Within r²SCAN, an In atom (bonded to 6 O; 2.59 Å from the defect) at an O vacancy (charge +2; the missing O was bonded to 3 In; nearest metals In at 2.3 Å, In at 2.3 Å, In at 2.6 Å, In at 3.0 Å and In at 3.5 Å) in am-In2O3 (remark: not checked against measurements; a learned potential made the glass; includes a lasting rearrangement of the glass; without the cell's charged background, about 0.2 eV higher per unit of positive charge; with the core hole its sign may differ) is found to have an initial-state In 1s binding-energy shift (relative to its element's mean in the defect-free film) of -0.12 eV and an initial-state In 1s binding-energy shift (relative to the same atom without the defect) of 0.27 eV. Within harmonic transition-state theory on r²SCAN+rVV10//rev-vdW-DF2, the splitting of adsorbed Rh(acac)(CO) into Rh(acac)* and CO* on the (100) surface of rhodium (acac: acetylacetonate) (remark: the same calculation in rev-vdW-DF2 missed its lab check on barriers) is found to have a log10 of the forward rate constant in s⁻¹ (200 °C) of 8.2, a log10 of the forward rate constant in s⁻¹ (300 °C) of 9.1, a log10 of the forward rate constant in s⁻¹ (400 °C) of 9.6 and a log10 of the backward rate constant in s⁻¹ (300 °C, per site at unit coverages) of 9.9.